Ca₂TiNi₃As₄ (No. 21) by HSEsol (remark: doubtful: the average over energy may be far from the value at the Fermi level itself, and can even change the other way) => average DOS within approximately ±0.4 eV of the Fermi level 0.331 states/eV per atom
MgInSnBi (No. 99) by HSE06 (remark: doubtful) => average band velocity magnitude at EF 9.754 10⁵ m/s